DFT results

## individual Zn atom on an uncovered TaC(100) substrate
r2SCAN+rVV10 results
nearest-neighbor C distance at the lowest-energy site: 2.30 Å
adatom z coordinate at its ground-state site, with the clean surface's topmost atom at z = 0: 2.11 Å
Bader partial charge at the energetically preferred site: -0.02 e
magnitude of the Hirshfeld atomic spin population N↑ − N↓ of the adatom at the minimum-energy site: 0.00 μ_B